Calculated properties

When a VCoSi contact on 4H-SiC(0001̄) is calculated with r²SCAN, the interface energy per unit area is 2.63 J/m².
When B substituting for Si at the interface between GaP and the Si(001) substrate (1.69·10¹⁴ at./cm²) is calculated with r²SCAN, the impurity energy at the interface relative to the Si interior is -0.24 eV.
When I-42d ZnSiAs2(100) on I4mm BaSrTi2O6(110) [perovskite (100)] is calculated with r2SCAN+rVV10, the work of interfacial separation is 0.39 J/m², the shortest interatomic distance across the interface is 2.74 Å and the dipole potential step across the interface is -0.92 eV.
We ran r²SCAN on Y on Si(111) and found that its interface energy per unit area is -2.07 J/m².
We ran r2SCAN+rVV10 on CaCN₂(011̄2) [R3̄m] covered by SiO₂(110) [I4̄2d] and found that its work of interfacial separation is 1.02 J/m², its shortest interatomic distance across the interface is 1.75 Å and its dipole potential step across the interface is 1.32 eV.
We ran r2SCAN+rVV10 with HSE06 band edges on the Ni(111)–single-layer h-BN interface and found that its n-type barrier height is 1.863 eV and its p-type barrier height is 3.757 eV.
We ran r2SCAN with HSE06 band edges on a WRh₃ contact on AlGaSb₂(001) (remark: this method failed its lab check) and found that its n-type barrier height is 0.63 eV and its p-type barrier height is 0.22 eV.
When the SiGe (Ge content 46.875%)/Ge interface, strained to Si (001) is calculated with HSE06 + spin-orbit coupling, the conduction band offset (Ge relative to Si₀.₅₃₁₂₅Ge₀.₄₆₈₇₅) is 0.229 eV, the valence band offset (Si₀.₅₃₁₂₅Ge₀.₄₆₈₇₅ relative to Ge) is -0.573 eV, the computed bandgap of Si₀.₅₃₁₂₅Ge₀.₄₆₈₇₅ is 0.799 eV and the computed bandgap of Ge is 0.455 eV.
When the AlInP₂(100) [P4̄m2] [zincblende (110)]/RuSe₂(100) [Pa3̄] heterojunction is calculated with r2SCAN+rVV10 with HSE06 band edges, the valence band offset (AlInP₂ relative to RuSe₂) is 0.18 eV and the conduction band offset (AlInP₂ relative to RuSe₂) is 1.14 eV.
When PbZrO₃(100) [Pbam] covered by TiH₂(101) [I4/mmm] is calculated with r2SCAN+rVV10 (remark: this method failed a lab check: work of separation), the work of interfacial separation is 0.78 J/m².
When TaC(100) [Fm3̄m] covered by AlGaN₂(010) [Pmc2₁] is calculated with r2SCAN+rVV10 (remark: carriers leaked into the film; this method missed its lab check), the out-of-plane optical permittivity ε∞,⊥ of the film is 4.76.
When monolayer WSi2N4 on PtTe is calculated with r2SCAN+rVV10 with HSE06 band edges (remark: this method failed a lab check: a barrier's change between two contacts, against spectra), the n-type barrier height is 1.719 eV and the p-type barrier height is 0.975 eV.
When Pbcn CaNb2O6(010) on P2/c InNbO4(110) is calculated with r2SCAN+rVV10, the work of interfacial separation is 1.25 J/m², the shortest interatomic distance across the interface is 1.97 Å and the dipole potential step across the interface is -0.26 eV.
We ran r2SCAN+rVV10 on NdS₂(100) [P2₁/c] covered by SiSe₂(110) [Ibam] and found that its work of interfacial separation is 0.37 J/m², its shortest interatomic distance across the interface is 3.29 Å and its dipole potential step across the interface is -1.00 eV.
When substitutional P on the Ge site at the NiGe(101)/Ge(111) interface (1.79·10¹⁴ at./cm²) is calculated with HSE (remark: an idealized interface; the same calculation in r2SCAN failed its lab check), the ΦBn is 0.54 eV and the barrier height for hole injection from the contact is 0.21 eV.
We ran r2SCAN+rVV10 on ZnTe(110) [F4̄3m] covered by Sn(100) [I4₁/amd] (remark: this method failed a lab check: work of separation) and found that its work of interfacial separation is 0.35 J/m².
When Bi₂Ti₄O₁₁(100) [C2/c] covered by Pa(101) [I4/mmm] is calculated with r2SCAN+rVV10, the shortest interatomic distance across the interface is 2.18 Å and the dipole potential step across the interface is -0.35 eV.
We ran r2SCAN+rVV10 on Ga(010) on top of polar orthorhombic hafnia-type ZrO₂(210) (remark: this method failed a lab check: a work of adhesion's change between two substrates) and found that its work of separation (WoS) is 0.90 J/m², its adhesion work (no more than twice the surface energy of the metal) is 0.90 J/m² and its contact angle θ is 109 degrees.
When Cc Cu2GeSe3(010) on Pm-3m SrTiO3(110) is calculated with r2SCAN+rVV10 with HSE06 band edges, the valence band offset (Cu₂GeSe₃ relative to SrTiO₃) is 2.87 eV and the conduction band offset (Cu₂GeSe₃ relative to SrTiO₃) is 0.02 eV.
We ran r2SCAN+rVV10 on Sb₂Te₃(0001) [R3̄m] covered by LiPd(0001) [P6̄m2] (remark: this method failed a lab check: work of separation) and found that its work of interfacial separation is 1.19 J/m².
We ran r2SCAN with HSE06 band edges on PtGa2 on GaN(000-1) (remark: this method failed its lab check) and found that its n-type barrier height is 1.42 eV and its p-type barrier height is 1.73 eV.
We ran r2SCAN+rVV10 with HSE06 band edges on the Au(110) [Fm3̄m]/CaGa₂As₂(112̄0) [R3̄m] interface (remark: this method failed a lab check: a barrier's change between two metals on one substrate) and found that its n-type barrier height is 0.77 eV and its p-type barrier height is -0.37 eV.
We ran r2SCAN with hybrid band edges on amorphous Zr0.8Sc0.2O1.9 on Ge (remark: a learned potential made the glass; this method failed its lab check) and found that its conduction band offset (Zr₀.₈Sc₀.₂O₁.₉ relative to Ge) is 2.372 eV and its valence band offset (Ge relative to Zr₀.₈Sc₀.₂O₁.₉) is 2.735 eV.
When Sb₂Te₂Se/SnS₂ bilayer is calculated with HSE06 with r2SCAN's spin-orbit shift, the computed bandgap of SnS₂ is 2.457 eV and the computed bandgap of Sb₂Te₂Se is 0.762 eV.
We ran r²SCAN on a crystalline TaC/a-HfSiO₄ gate stack (remark: a learned potential made the glass) and found that its vacuum work function of the separated metal slab is 3.601 eV and its unrelaxed W_sep is 1.366 J/m².
We ran r2SCAN with HSE06 band edges on an YPd₃ contact on O-terminated diamond(111) (remark: this method failed its lab check) and found that its n-type barrier height is 4.15 eV and its p-type barrier height is 1.15 eV.
We ran HSE06 + spin-orbit coupling on the InGaP (In content 75%)/In₀.₅Al₀.₁₈₇₅Ga₀.₃₁₂₅As interface, strained to InP (001) and found that its conduction band offset (In₀.₅Al₀.₁₈₇₅Ga₀.₃₁₂₅As relative to In₀.₇₅Ga₀.₂₅P) is -0.155 eV, its valence band offset (In₀.₇₅Ga₀.₂₅P relative to In₀.₅Al₀.₁₈₇₅Ga₀.₃₁₂₅As) is -0.252 eV, its computed bandgap of In₀.₇₅Ga₀.₂₅P is 1.337 eV and its computed bandgap of In₀.₅Al₀.₁₈₇₅Ga₀.₃₁₂₅As is 0.931 eV.
We ran r2SCAN with HSE06 band edges on an Os contact on 3C-SiC(100) (remark: this method failed its lab check) and found that its n-type barrier height is 0.61 eV and its p-type barrier height is 1.61 eV.
We ran r2SCAN+rVV10 with HSE06 band edges on the La₃TaO₇(110) [Cmcm]/Ag₂BaGeS₄(100) [I4̄2m] heterojunction and found that its valence band offset (La₃TaO₇ relative to Ag₂BaGeS₄) is -1.84 eV and its conduction band offset (La₃TaO₇ relative to Ag₂BaGeS₄) is 1.46 eV.
We ran r2SCAN+rVV10 on AlSb(110) [F4̄3m] covered by Nb₃B₂(100) [P4/mbm] and found that its shortest interatomic distance across the interface is 2.10 Å and its dipole potential step across the interface is -0.38 eV.
We ran r2SCAN+rVV10 on Pd(111) on top of MoSi₂(110) (remark: this method failed its lab check) and found that its work of separation (WoS) is 4.53 J/m², its adhesion work (no more than twice the surface energy of the metal) is 3.78 J/m² and its contact angle θ is 0 degrees.
We ran dielectric-dependent PBE0 on GaN with an a-Sc₀.₈La₀.₂O₁.₅ overlayer (remark: a learned potential made the glass) and found that its computed forbidden gap width of the dielectric is 5.833 eV.